Simulation summary

the study of a defect in HSE06 (with r²SCAN's lattice and size correction) predicts that H in an interstitial position (H_{i}) in tetragonal AgCs2I6Sc (I4/m) has an EC − ED (HSE06) of 1.15 eV, a defect acceptor ionization energy EA − EV calculated with HSE06 of 1.93 eV, a HSE06 depth of the defect's deepest level from the nearer band edge of 1.15 eV and a HSE06 ΔE_form(H_i, q = +1) at the top of the valence band with the chemical potential taken from H2 gas of 0.33 eV.
r2SCAN gives orthorhombic ordered Hg1.5Cd0.5InO5B (Pbam) a K0 of 112 GPa.